Computed values

We ran vdW-DF on ScBN₂ [No. 51] and found that its average volume per atom is 11 Å³ per atom. When FeCo3PtNi3 [P-4m2] is calculated with vdW-DF-cx, the average volume per atom is 11 Å³ per atom. When Na₂ZnTe₂ [No. 14] is calculated with DFT-PBE, the average volume per atom is 31 Å³ per atom. We ran DFT-PBEsol on Na₂TiWO₆ [No. 123] and found that its average volume per atom is 12 Å³ per atom.